LiCaF3 (Pm-3m) was studied in r2SCAN, where its ion-clamped dielectric constant (r²SCAN) equals 2.33.

NaLiZnO2 (P3m1) was studied in r2SCAN, where its ion-clamped dielectric constant (r²SCAN) equals 3.33.